Computed values

We ran TASK on an O atom in an interstitial position near the boundary between monoclinic HfO2(001) and amorphous SiO2 (5.4 Å into the amorphous SiO2 from interface 2, bonded to 2 Si at charge 0, bonded to 2 Si at charge -2) (remark: one site in one model; the defect moves or rebonds away from this site; not converged with the cell's size; the same calculation in HSE06 missed its lab check) and found that its ε(0/-2) − E_VBM (monoclinic HfO2) is 1.27 eV.